wurtzite GaN, (B_Ga–B_Ga) defect complex, charge +1, C1 symmetry, atom: the defect's B with the shorter distance to its nearest N, with 3 N as neighbours
functional: r²SCAN
remark: further local modes may be missing
single-atom (Einstein) wavenumber (stiffest axis, with all other atoms held): 818 cm-1
single-atom (Einstein) wavenumber (middle axis, with all other atoms held): 806 cm-1
single-atom (Einstein) wavenumber (softest axis, with all other atoms held): 647 cm-1